Computed values

* amorphous indium gallium zinc oxide with an atomic ratio of In:Ga:Zn = 4:1:1, In atom (bonded to 5 O; 3.49 Å from the defect) at an O vacancy holding one H (charge +1; as H on metal; the missing O was bonded to 2 In, 1 Ga and 1 Zn; nearest metals In at 2.1 Å, Ga at 2.1 Å, In at 2.2 Å, Zn at 2.4 Å and Zn at 3.4 Å): HSE06 on r²SCAN geometries (remark: such values missed their lab check, which had only other elements; a learned potential made the glass) C_Q(¹¹⁵In) -201 MHz
* CH3C(CH2)NH2 on Si-terminated CoSi2(111): rev-vdW-DF2 (remark: this method missed its lab check) chemisorption or physisorption energy (negative if bound) -1.17 eV, formation energy taking CH4(g), NH3(g) and H2(g) as reference states 2.07 eV
* aqueous [Cu(C2H2N3)2]⁻ ion, linear, singlet, ligand bound by 2 ring N; ligand, in any protonation state: 1,2,4-triazole: ωB97M-V/SMD//B3LYP-D4 with no outer waters HOMO energy -8.853 eV, LUMO energy (may be a diffuse state) 1.083 eV, continuum solvation energy -218.6 kJ mol⁻¹, electric dipole moment μ (centre-of-mass origin) 2.82 D
* dissociation step *CHNH → *CH + *NH on the (111) facet of NiSi terminated by both Ni and Si: harmonic transition-state theory on RPBE//rev-vdW-DF2 log10 k_fwd (s⁻¹) at 200 °C 2.8, log10 k_fwd (s⁻¹) at 300 °C 4.7, log10 k_fwd (s⁻¹) at 400 °C 6.0, log₁₀(k_−1/s⁻¹), reverse step, per site with θ = 1 for each reacting adsorbate, T = 300 °C -0.3
* the gas-phase dissociative ionization e⁻ + MnBr(CO)4 → Mn(CO)4 + Br⁺ + 2 e⁻: r²SCAN-D4//ωB97X-D3(BJ) (remark: not checked against measurements; a ground state's spin is unsure) thermochemical threshold Eth(0 K) 15.15 eV
* interfacial O at coincident Ir(111)/TiN(001), A = 1.02 nm² per solute, coincidence lattice of 16:11 surface meshes, azimuthal rotation 4.3°, TiN strained by 3.6% and 0.3%: DFT (r2SCAN) (remark: not checked against measurements; an idealized interface, with no sites tried inside the TiN) free-surface segregation energy in iridium, solute on the Ir fracture surface, referenced to a bulk substitutional site (negative if bound) -3.75 eV
* hcp Ru (11-23)[1-100] symmetrical tilt grain boundary containing Ta, Ru-site substitution, solute areal density 3.63 nm⁻²: LAK + Landauer transport (remark: the same calculation in r2SCAN missed its lab check on pure metals' clean boundaries; may not be converged) solute-induced increase in specific grain boundary resistance 0.043 fΩ m², ASR (area-specific resistance) 0.700 fΩ m², mean reflection coefficient for electrons 55.0 %, Landauer conductance per unit area 0.7856 ×10¹⁵ S/m²
* bixbyite In2O3, vanadium incorporated on the indium sublattice, 6-coordinate In site, mean In–O bond length 2.19 Å, spin-only moments 1 μB (charge +1) and 2 μB (charge 0): hybrid DFT (HSE06) (remark: from an extrapolated curve; such values missed their lab check) E_rel (q = 0, from the q = +1 geometry) 1.18 eV, S (q = 0, from the q = +1 geometry) 24
* W on Ga's site with added H near the interface of amorphous HfO2 on amorphous InGa3Zn2O8, 1.5 Å into the amorphous InGa3Zn2O8 from interface 1: DFT (r2SCAN) (remark: one site in one model; includes a wider rearrangement of the stack; not checked against measurements) E_bind (> 0 if bound) relative to interstitial H 4.9 Å into amorphous InGa3Zn2O8, EF at VBM (a-InGa3Zn2O8) 0.88 eV, Eb (positive if bound) vs. interstitial H 4.9 Å into amorphous InGa3Zn2O8, EF at the conduction band minimum of amorphous InGa3Zn2O8 0.88 eV
* CCHCHCHCHC(a) → CHCHCHC(a) + CHC(a) on the (110) face of CsCl-prototype RuSi terminated by both Ru and Si: rev-vdW-DF2 (remark: this method missed its lab check) forward barrier Ea,fwd, referenced to the adsorbed reactant 1.38 eV
* sinoite (Si2N2O), oxygen-on-nitrogen antisite defect, charge -2, spin 1/2, about C1 symmetry, nucleus: Si with 1 O at 1.64 Å and 3 N at 1.71 to 1.73 Å, 3.17 Å from the atom with the most spin: r²SCAN on HSE06 geometries (remark: this charge is never the stable one) net spin within the atom's Voronoi cell 0.015 electrons
* ZrO2 (polar orthorhombic, No. 29) doped with Gd and Nb on 12.5% and 12.5% of the cation sites respectively, zero stress, single Zr24Gd4Nb4O64 SQS, single domain, axis 1 ∥ long axis, axis 3 ∥ P (fluorite reference): DFT-PBEsol (remark: not checked against measurements) thin-film piezoelectric coefficient d33,f along c, substrate-clamped -6.43 pm/V
* amorphous indium gallium zinc oxide with an atomic ratio of In:Ga:Zn = 1:2:1, Ga atom (bonded to 4 O; 2.83 Å from the defect) at an O vacancy (charge +2; the missing O was bonded to 3 Ga; nearest metals Ga at 2.5 Å, Ga at 2.6 Å, Ga at 2.8 Å, Zn at 3.5 Å and Ga at 3.6 Å): DFT (r2SCAN) (remark: such values missed their lab check; a learned potential made the glass; includes a lasting rearrangement of the glass) ⁷¹Ga quadrupolar coupling constant C_Q 33.1 MHz, EFG asymmetry parameter η 0.29
* negative-ion formation pathway Hf(OH) + e⁻ → OH⁻ + Hf in the gas phase: CCSD(T)//ωB97X-D3(BJ) (remark: not checked against measurements; an atom's spin-orbit lowering may be too small) thermochemical threshold Eth(0 K) 3.96 eV
* gaseous BEt2⁻, singlet, anion of: diethylboron: ωB97X-D3(BJ) E_ZPE 3.539 eV
* HCl adsorbed on Si-terminated C54 TiSi2(111) with 8.8 × 10¹⁴ atoms/cm² of predeposited Si, A = 1.36 nm²: rev-vdW-DF2 net charge of the adsorbed species by Bader analysis -0.07 e, work-function difference between the surface with and without the adsorbate 0.18 eV, largest harmonic frequency of the adsorbed species 2465 cm^-1
* Si-I, arsenic in an interstitial position, M_tot = 0 μ_B at q = +3, M_tot = 1 μ_B at q = +2: DD-r²SCAN (remark: the same atoms are lower as another defect; it has rearranged away from the named sites; one charge is never the lowest (negative U); the carrier changes its orbital on the way; one vibration describes it poorly; such barriers missed their lab check, and real ones can be far lower) classical hole trapping barrier from configuration-coordinate potential energy curves, defect charge +2 before capture 0.12 eV
* a Si dangling bond (backed by two Si and one O) near the interface of HfO2/SiO2 on Si(001), 0.5 Å into the Si from interface 4, the lower (001) face of Si against SiO2, total charge 0, reaction: Si• + H2O → Si-OH + H: LC-ωPBE + transition-state theory with a kT/h prefactor (remark: one path at one site in one model; the released atom ends up bonded, not free; not checked against measurements) log10(k_rev/s⁻¹) with zero-point energy correction at 125 °C -8.9, log10(k_rev/s⁻¹) with zero-point energy correction at 400 °C 0.2
* gas-phase DEA pathway of W(NH2)2 with W(NH2)⁻ as the ionic fragment and NH2 as the neutral fragment: CCSD(T)//ωB97X-D3(BJ) (remark: not checked against measurements; a ground state's spin is unsure) thermochemical threshold Eth(0 K) 3.29 eV
* a free-standing (01-12) film of 8 cation layers cut from α (corundum, R-3c) Ga2O3, indexed on a 5.0 × 5.0 × 13.4 Å cell, with 3 H2O taken up on each face per 27 Å² cell: one-shot HSE06 on r²SCAN+rVV10 orbitals and geometries (remark: not checked against measurements) energy relative to the bulk β (C2/m) phase and free H2O at 0 K -16.6 meV per cation, energy of the crystal that it was cut from relative to the bulk β (C2/m) phase 72.4 meV per cation
* freestanding anatase (I41/amd) TiO2 (110) slab with 12 cation layers, pristine surface: r²SCAN+rVV10 (remark: the same calculation in HSE06 missed its lab check; the k-mesh can miss a band edge) mean bulk-based ionization potential (IP) of the top and bottom surfaces 7.29 eV
* Si0.5Ge0.5(100)-(2×1), with one Cl on each dimer atom, B2H6 adsorbed, 1.22 nm² cell: r²SCAN+rVV10 (remark: one random arrangement of the alloy) d_min(B_molecule–Cl_surface) 3.41 angstrom
* rock-salt MgO, carbon incorporated on the magnesium sublattice, q = +2, C relaxed off-site, no electron–phonon scattering, defect density 1e20 cm⁻³: HSE06 (partly with r²SCAN force constants) + T-matrix and Boltzmann transport (remark: the same calculation in r2SCAN missed its lab check on dopants that give free carriers) mean phonon-defect scattering rate τ⁻¹ at 2 THz from the mass perturbation VM alone 0.023 ns⁻¹, mean phonon-defect scattering rate τ⁻¹ at 3 THz from the mass perturbation VM alone 0.12 ns⁻¹, mean phonon-defect scattering rate τ⁻¹ at 4 THz from the mass perturbation VM alone 0.37 ns⁻¹, mean phonon-defect scattering rate τ⁻¹ at 6 THz from the mass perturbation VM alone 2.0 ns⁻¹, mean phonon-defect scattering rate τ⁻¹ at 8 THz from the mass perturbation VM alone 8.5 ns⁻¹, mean phonon-defect scattering rate τ⁻¹ at 12 THz from the mass perturbation VM alone 14 ns⁻¹
* gas-phase reaction SnF(OH)3 → SnF(OH)2 + OH: ωB97M-V//PBE0-D3(BJ) (remark: not checked against measurements) bond dissociation enthalpy, ΔH_298 362.7 kJ mol⁻¹, reaction free energy at 298 K and 1 bar 319 kJ mol⁻¹, reaction free energy at 500 K and 1 bar 289 kJ mol⁻¹, reaction free energy at 700 K and 1 bar 260 kJ mol⁻¹